First-principles data

- Mg2CdP2 (space group P-4m2): DFT (PBE) electronic density of states near the Fermi level (within about 0.4 eV) 0.100 states/eV per atom
- Pb<sub>2</sub>ZrRuO<sub>6</sub> (space group R3m): DFT (PBE) electronic density of states near the Fermi level (within about 0.4 eV) 0.304 states/eV per atom, maximum local spin moment 1.389 μ_B